Computed values

* S9Sb4Te3Tl12 [R3]: HSE06+D3 atomic volume 28.5 Å³ per atom
* Pt3In/Re(0001) at −1% strain, 200 °C: RPBE adsorption energies and vibrations in a desorption rate by detailed balance thermal desorption temperature 168 K
* BaNiP [P6_3/mmc]: DFT (PBE) magnetic moment 0.00 μB per atom
* GeI2Y2 [R-3m]: r2SCAN+rVV10 magnetic moment 0.00 μB per atom